First-principles data

At the LAK on r2SCAN geometries level, a Ga atom (bonded to 4 O; 2.73 Å from the defect) at an O vacancy (charge +2; the missing O was bonded to 1 In and 2 Ga; nearest metals Ga at 2.4 Å, Zn at 2.7 Å, Ga at 2.7 Å, In at 2.8 Å and Zn at 2.8 Å) in InGaZnO4 (amorphous, quench rate = 3 K/ps) (remark: such values missed their lab check; a learned potential made the glass) shows a quadrupole coupling C_Q of ⁷¹Ga of 18.9 MHz.